Computed values

tetragonal Ta5Si3, iron-for-tantalum substitution (site 3 of 3), 5% Fe doping by HSE06 → near-Fermi-level density of states (DOS, window half-width ≈ 0.4 eV) 0.272 states/eV per atom, electron spin polarization in an energy window around E_F -0.33 %, net μ_spin per cell 3.74 μB, maximum local spin moment 3.350 μB
BaMgAu2Zn, (100) thin film, approx. thickness 9 Å, Ag instead of the outermost Au by PBEsol → near-Fermi-level density of states (DOS, window half-width ≈ 0.2 eV) 0.537 states/eV per atom
RuPt6Pd [P4/mmm], neutral platinum-site vacancy (next to 8 Pt and 4 Ru), simulation box of 32 atoms by r2SCAN → near-Fermi-level density of states (DOS, window half-width ≈ 0.4 eV) 1.242 states/eV per atom
Cu3In [C2/m], aluminum-for-indium substitution, 1 in every 8 substituted by HSE06 → near-Fermi-level density of states (DOS, window half-width ≈ 0.4 eV) 0.230 states/eV per atom
wurtz-stannite Cu2MnSiS4, neutral antisite silicon on the copper sublattice, pure-element reservoirs, 32-atom supercell by PET-OMat-S (machine-learned potential) → defect formation enthalpy ΔH_f 2.24 eV
TaMo2C, (11-20) thin film, ~8 Å thick, indexed on the ordered crystal's axes, outermost Mo replaced by Cr by PBEsol → near-Fermi-level density of states (DOS, window half-width ≈ 0.2 eV) 0.751 states/eV per atom, electron spin polarization in an energy window around E_F 32.48 %, maximum local spin moment 1.702 μB
La2Ir4GaSi3 [P-4m2], neutral antisite gallium on the silicon sublattice (5-fold site), pure-element reservoirs, 30-atom supercell by BLYP (remark: doubtful: it includes the strain energy of another functional's geometry) → defect formation enthalpy ΔH_f 0.87 eV
SnPtSe4 [C2/m], sulfur-for-selenium substitution (next to 2 Pt and 1 Sn), 1 in every 24 substituted by rVV10 (remark: doubtful: the reference from which the result counts may be unsound) → substitution energy -0.15 eV
ordered Sc0.2In0.4Ga0.4N [R3m], neutral fluorine interstitial defect, pure-element reservoirs, 30-atom supercell by r2SCAN+rVV10 → defect formation enthalpy ΔH_f -0.57 eV
CdInSbSe [R3m], gallium-for-cadmium substitution, 1 in every 7 substituted by r2SCAN (remark: doubtful) → substitution energy 1.03 eV
DyAl2Si2 [P-3m1] by MS-B86bl (remark: not the ground state) → near-Fermi-level density of states (DOS, window half-width ≈ 0.2 eV) 1.114 states/eV per atom, electron spin polarization in an energy window around E_F -80.59 %, maximum local spin moment 4.588 μB
Ba4LaO5 [I4] by WC → theoretical band gap E_g 0.00 eV
2H-MoSe2, vanadium-for-molybdenum substitution, 25% V doping by PBEsol+DMFT → largest long-lived d-shell local moment in the paramagnetic state 0.567 μB, maximum instantaneous local moment of a d shell 1.859 μB
Ta3As [P1] by mTASK → near-Fermi-level density of states (DOS, window half-width ≈ 0.4 eV) 0.478 states/eV per atom
hexagonal YInO3 [P63cm], iron-for-indium substitution, 1 in every 6 substituted by r2SCAN → substitution energy 0.43 eV
AgCu3Al2 [P3m1], neutral silver-site vacancy, pure-element reservoirs, 54-atom supercell by r2SCAN → defect formation enthalpy ΔH_f 0.47 eV
tetragonal MgF2, (110) slab, 13.1 Å thick layer by SevenNet-l3i5 (machine-learned potential) → surface energy σ 0.57 J m⁻²
Sn3Te2S2 [C2/m] by vdW-DF3-opt1 → near-Fermi-level density of states (DOS, window half-width ≈ 0.2 eV) 0.406 states/eV per atom
SrCa2LaIr [P2/m], rhodium-for-iridium substitution, 1 in every 6 substituted by HSE06 → near-Fermi-level density of states (DOS, window half-width ≈ 0.4 eV) 0.621 states/eV per atom
HfZr4PtS12 [C2/m] by r2SCAN+D3(BJ) → formation enthalpy -1.59 eV/atom
V2Mo [I4/mmm], (110) slab, 12.8 Å thick layer by PBEsol → near-Fermi-level density of states (DOS, window half-width ≈ 0.2 eV) 1.166 states/eV per atom
RhCo5Ni [R3m], (11-20) surface, 6.3 Å film by r2SCAN → net spin moment 1.60 μB/atom
Co2WSi2 [I4/mmm], molybdenum-for-tungsten substitution, 1 in every 5 substituted by PBEsol → substitution energy -0.60 eV
Ag5Cu3 [Cm] by HSE06 → near-Fermi-level density of states (DOS, window half-width ≈ 0.4 eV) 0.234 states/eV per atom